Calculated properties

Calculations on Hg$_{3}$Ga$_{3}$SbAs$_{2}$Te$_{3}$ in Cm, #8 with optB88-vdW (remark: doubtful: it includes the strain energy of another functional's geometry) yield an energy of mixing from HgGaSbTe and HgGaAsTe in the R3m structure of -0.443 meV/atom.